Calculations on the reaction N-H* + Ru(dmbd)(CO)3 → N-Ru(CO)3(dmbd·H)* (Ru(dmbd)(CO)3 = tricarbonyl(2,3-dimethylbutadiene)ruthenium) on TiN(111) capped with a complete NH layer in place of the next N layer (0.93 nm² surface unit cell) with optB88-vdW//r²SCAN+rVV10 (remark: r2SCAN+rVV10 missed its lab check on barriers; a structure isn't fully relaxed; crowded by its periodic images; the path was followed in a higher electronic state) yield a reaction barrier from the adsorbed state of 2.06 eV and a saddle-point energy relative to the isolated reactants of 1.29 eV.
Calculations on the reaction F* + MoOCl4 → Cl* + MoOFCl3 on amorphous HfO2 with 6.7 F per nm² (1.19 nm² cell) with r²SCAN+rVV10 (remark: this method missed its lab check on barriers; one patch of a glass that a learned potential made; the slab has a lower form) yield a reaction barrier from the adsorbed state of 1.21 eV and a saddle-point energy relative to the isolated reactants of -0.46 eV.
With HSE06-D3(BJ)//r²SCAN+rVV10, we obtain for the reaction OMe* + MoOCl4 → MoOCl4(OMe)* (bound by one of its O in the place of that OMe) on α-cristobalite SiO$_2$(101) with a surface OCH$_3$ density of 4.9 nm⁻² (1.63 nm² surface unit cell) (remark: r2SCAN+rVV10 missed its lab check on barriers; an unconfirmed saddle) a reaction barrier from the adsorbed state of 1.40 eV and a saddle-point energy relative to the isolated reactants of 0.64 eV.